{"formula": "1T-HfSe2", "sg": "P-3m1", "case": "sheet, 4 layers", "xc": "HSE06", "theoretical band gap [eV]": 1.04, "lab value": "bulk HfSe2 (P-3m1): band gap = 1.13 eV"}